Computed values

Formula, Symmetry, Functional, Result
Ca2Ga2In, Immm, r2SCAN, electron-phonon coupling constant λ 0.650; 300 K electron mean free path 5.292 nm
SnIrZrLi, F-43m, HSE06, softest optical mode frequency at q = 0 (negative if unstable) 157.6 cm^-1